Simulation summary

| formula | space group | case | functional | remark | result |
|---|---|---|---|---|---|
| HoScOs | Pnma | - | isotropic Eliashberg theory in r²SCAN | - | r2SCAN superconducting transition temperature from isotropic Eliashberg theory 0.0 K |
| ZnMoN₂ | P6₃mc | gap: own, wavelength: 589, thickness: 500 | r²SCAN with independent particles and r²SCANh's gap, where absorption reaches 1 per μm | by direct transitions alone, 1.49 eV above the indirect gap | absorption onset (α = 1 μm⁻¹) 2.05 eV |
| La₂GeP | Cmcm | - | hybrid DFT (HSE06) | - | calculated band gap 0.00 eV |
| La4IrHg | F-43m | - | DFT (r2SCAN) | - | mean atomic volume 30.1 Å³/atom |